DFT results

| Formula | Case | Theory | Remark | Result |
|---|---|---|---|---|
| Be-for-Ta substitution in amorphous TaB₂ | mean of the per-site values | RPBE on r2SCAN geometries | not checked against measurements; a learned potential made the glass; some hops differ from the host atom's; only 2 sites gave a value; sites were chosen for an easy hop of the host's atom | binding energy to a neighbouring Ta vacancy (positive if they attract) -0.21 eV |
| AlN(101̄0) surface with each top-layer Al capped by one OH and each top-layer N by one H | band of the bend of OH bonded to Al (2 modes per cell) at the reacting site after the step O-H* + HfCl4 → O-HfCl3* + HCl, slab model with a cell area of 0.9 nm² | r2SCAN+rVV10 | the product may have lower forms | harmonic wavenumber of the band's lowest mode 678 cm-1; harmonic wavenumber of the band's highest mode 699 cm-1 |